{"compound": "C20H20N2NiO10", "space_group": "P-1, No. 2", "method": "r²SCAN+rVV10 shifted to the HSE06 gap", "direct absorption edge (α = 1 μm⁻¹) [eV]": 3.72, "calculated onset energy in excess of the band gap E_g [eV]": 0.05, "direct absorption edge (α = 10 μm⁻¹) [eV]": 4.00, "α_direct at λ = 589 nm [per μm]": 0.00, "ideal solar conversion efficiency of a 0.5 micron thick PV cell without phonon-assisted absorption [%]": 0.5}
{"compound": "tin(IV) sulfide", "space_group": "R-3m, No. 166", "method": "r²SCAN+rVV10", "energy separation between the two highest valence bands [eV]": 0.00}
{"compound": "Na5CoO2Se", "space_group": "P4/mmm, No. 123", "method": "r²SCAN", "size of the O NMR quadrupolar coupling C_Q [MHz]": 0.313, "highest NQR transition frequency for O [MHz]": 0.094, "Se-site V_zz [×10²¹ V/m²]": 1.50, "selenium electric field gradient (EFG) asymmetry parameter": 0.00}
{"compound": "Hf3Pt12In", "space_group": "P4/mmm", "method": "r²SCAN", "shortest Hf–Pt bond length [Å]": 2.77, "Pt–Pt nearest-neighbor distance [Å]": 2.81, "shortest Pt–In bond length [Å]": 2.84}
{"compound": "SrFePu2N4", "space_group": "Cmcm, No. 63", "method": "r²SCAN", "maximum spin moment within an atomic sphere [μ_B]": 3.64}
{"compound": "Ti3Pd2Cu", "space_group": "Cmmm, No. 65", "method": "r²SCAN", "remark": "metallic, and in good metals electrons carry most of the heat", "Pugh's ductility index (B/G)": 2.73, "longitudinal elastic wave velocity (v_l) [km/s]": 5.40, "v_t [km/s]": 2.68, "Debye velocity [km/s]": 3.01, "T_Debye [K]": 363, "minimum lattice thermal conductivity [W/mK]": 0.98}
{"compound": "Ti2MnPt2CuGa2", "space_group": "P-4m2, No. 115", "method": "r²SCAN", "size of the Mn NMR quadrupolar coupling C_Q [MHz]": 2.28, "highest NQR transition frequency for Mn [MHz]": 0.685, "Cu-site V_zz [×10²¹ V/m²]": 0.02, "Ga-site V_zz [×10²¹ V/m²]": -1.75, "gallium electric field gradient (EFG) asymmetry parameter": 0.47, "size of the Ga NMR quadrupolar coupling C_Q [MHz]": 7.25}
{"compound": "C7H6N2O3", "space_group": "P21/c, No. 14", "method": "r²SCAN+rVV10", "number of electrons in occupied 2p states per N atom": 2.5, "occupied N 2p band centre relative to the VBM [eV]": -6.00}